Calculated properties

Tl2Ag2SeS (Ima2)
functional: PBEsol
calculated E_gap: 0.25 eV

Ti2InN (R3m)
functional: PBEsol
atomic volume: 14.0 A^3/atom